r2SCAN run on zinc(II) selenide (ZnSe), nearest-neighbor Al_Zn–Vac_Zn pair, charge -1, Cs symmetry, local vibrational mode: the 3rd highest of 3 finished: kinetic energy distribution (KED) fraction for the Al atom in the defect = 0.81, greater of the fractional contributions to the mode kinetic energy from the 2 Se neighbours 2.43 Å away from the Al of the defect = 0.09, lower of the kinetic energy distribution (KED) fractions for the 2 selenium atoms 2.43 Å from the defect's aluminum = 0.06, angle of the mode eigenvector to a ⟨110⟩ axis at the defect's aluminum atom = 8 deg
r2SCAN run on zinc(II) oxide (ZnO), nearest-neighbor Al_Zn–Na_Zn pair, charge 0, C1 symmetry, local vibrational mode: the 3rd highest of 7 finished: kinetic energy distribution (KED) fraction for the Al atom in the defect = 0.36, KE(O)/KE(mode) for O at 1.79 Å from defect Al (higher ratio of 2 such atoms) = 0.26, normalized kinetic energy distribution (KED) weight in the mode for a neighboring O atom 1.80 Å away from the defect's Al = 0.25, proportion of the vibrational mode's kinetic energy carried by an O neighbour 1.79 Å away from the Al of the defect (lesser share of 2 such neighbours) = 0.04, vibration angle of the defect's Al atom with respect to the c-axis = 28 deg
r2SCAN run on hexagonal lanthanum(III) oxide, nearest-neighbor Si_La–Vac_O pair, charge +2, at a 6-fold site of O, C1 but nearly Cs symmetry, local vibrational mode: the highest of 4 finished: kinetic energy distribution (KED) fraction for the Si atom in the defect = 0.47, normalized kinetic energy distribution (KED) weight in the mode for a neighboring O atom 1.65 Å away from the defect's Si = 0.29, normalized kinetic energy distribution (KED) weight in the mode for a neighboring O atom 1.66 Å away from the defect's Si = 0.21, vibration angle of the defect's Si atom with respect to the c-axis = 83 deg
r2SCAN run on hafnium orthosilicate (HfSiO4) (I4_1/amd), nearest-neighbor La_Hf–P_Si pair, charge 0, C2v symmetry, local vibrational mode: the only one (remark: may lie within the host's longitudinal optical band) finished: kinetic energy distribution (KED) fraction for the P atom in the defect = 0.24, KE(O)/KE(mode) for O at 1.52 Å from defect P (higher ratio of 2 such atoms) = 0.09, proportion of the vibrational mode's kinetic energy carried by an O neighbour 1.52 Å away from the P of the defect (lesser share of 2 such neighbours) = 0.09, KE(O)/KE(mode) for O at 1.54 Å from defect P (higher ratio of 2 such atoms) = 0.08, proportion of the vibrational mode's kinetic energy carried by an O neighbour 1.54 Å away from the P of the defect (lesser share of 2 such neighbours) = 0.08, vibration angle of the defect's P atom with respect to the c-axis = 0 deg
r2SCAN run on 4H-silicon carbide, nearest-neighbor Ti_Si–O_i pair, 4H polytype, charge +1, Cs symmetry, local vibrational mode: the highest of 2, mainly a stretch of C-O finished: fractional contribution to the mode kinetic energy from a C neighbour 1.37 Å away from the O of the defect = 0.53, kinetic energy distribution (KED) fraction for the O atom in the defect = 0.44, vibration angle of the defect's O atom with respect to the c-axis = 83 deg
r2SCAN run on gallium(III) arsenide (GaAs), nearest-neighbor As_Ga–C_As pair, charge 0, C3v symmetry, local vibrational mode: the highest of 2, 2-fold degenerate finished: kinetic energy distribution (KED) fraction for the C atom in the defect = 0.93
r2SCAN run on indium(III) phosphide (InP), nearest-neighbor Be_In–P_In pair, charge 0, Cs symmetry, local vibrational mode: the 10th highest of 13 found about its light atoms, in a phonon gap (remark: further local modes may be missing) finished: greater of the fractional contributions to the mode kinetic energy from the 2 P neighbours 2.24 Å away from the Be of the defect = 0.27, lower of the kinetic energy distribution (KED) fractions for the 2 phosphorus atoms 2.24 Å from the defect's beryllium = 0.24, kinetic energy distribution (KED) fraction for the Be atom in the defect = 0.12, fractional contribution to the mode kinetic energy from one P neighbor 2.31 Å from the defect's P = 0.09, squared amplitude of the normalized mass-weighted eigenvector on an In atom close to the defect = 0.03, fractional contribution to the mode kinetic energy from a P neighbour 2.27 Å away from the Be of the defect = 0.02
r2SCAN run on hexagonal boron nitride, nearest-neighbor B_N–N_B pair, at the measured lattice, charge 0, C1 but nearly Cs symmetry, local vibrational mode: the only one, shared by the defect's B and N finished: kinetic energy distribution (KED) fraction for the B atom in the defect = 0.50, kinetic energy distribution (KED) fraction for the N atom in the defect = 0.42, vibration angle of the defect's B atom with respect to the c-axis = 89 deg